DFT results

rhombohedral PtTe (space group #166) by r²SCAN+D4 -> theoretical band gap of a free layer 0.00 eV
tetragonal Fe3Ni4 (space group #139) by DFT-r2SCAN -> largest atomic moment 3.10 μB, magnetisation 1.70 T, size of the spin polarisation at Fermi level 62 %, lead of parallel spins over the best other order 8 meV per magnetic atom
orthorhombic LaCu3 (space group #62) by DFT-r2SCAN -> volume 18 Å³/atom
monoclinic Cs2Te5 (space group #12) by DFT-r2SCAN -> energy of formation -0.7 eV/atom